1. Li$_2$TiCl$_6$ in R$\bar{3}$, No. 148: rev-vdW-DF2 frequency of the lowest Γ-point optical mode (negative values denote imaginary frequencies) 90.76 cm⁻¹